{"formula": "PtSi5C5Sn", "sg": "P3m1", "case": "+1.6% uniaxial strain parallel to [1-100]", "xc": "PBEsol", "DOS within ~0.4 eV of EF [states/eV per atom]": 0.127, "strain-induced change in total energy [meV atom⁻¹]": 2.736, "uniaxial stress σ (positive in tension) [GPa]": 4.518}
{"formula": "nickel trialuminide", "sg": "I4/mmm", "xc": "PBE", "ab-plane ρ × λ [10⁻¹⁶ Ω m²]": 7.116, "(ρλ)_c [10⁻¹⁶ Ω m²]": 7.638}
{"formula": "V2NiS5", "case": "sheet, on the lattice of Ta2NiS5", "xc": "PBEsol", "valence band maximum below the vacuum level [eV]": 5.82}
{"formula": "MnCo2", "sg": "P-3m1", "case": "+2% uniaxial strain parallel to [1-100]", "xc": "MEAM (force field)", "strain-induced change in total energy [meV atom⁻¹]": 2.700, "uniaxial stress σ (positive in tension) [GPa]": 3.799}
{"formula": "sodium metathioborate", "sg": "P2_1/c", "case": "(001) biaxial strain, ε = +1.5%", "xc": "PBEsol", "unit-cell parameter a [Å]": 7.335, "lattice parameter b [Å]": 5.540, "unit-cell parameter c [Å]": 10.73, "mass per unit volume [g/cm^3]": 1.613, "average nearest-neighbour interatomic distance [Å]": 2.042, "shortest B–neighbor distance in the first coordination shell [Å]": 1.785}
{"formula": "Co3Ti2Si4", "sg": "P-3m1", "xc": "PBEsol", "formation energy from the elements [eV atom⁻¹]": -0.48}
{"formula": "SiSn", "sg": "Cm", "case": "+1.5% biaxial strain in the (001) plane, other dimensions held", "xc": "r2SCAN", "DOS within ~0.2 eV of EF [states/eV per atom]": 0.029, "strain-induced change in total energy [meV atom⁻¹]": 5.512, "mean in-plane stress (negative in compression) [GPa]": 2.119}
{"formula": "CaZn3Se4", "sg": "Amm2", "xc": "PBE", "cell volume per atom [Å^3/atom]": 27.7}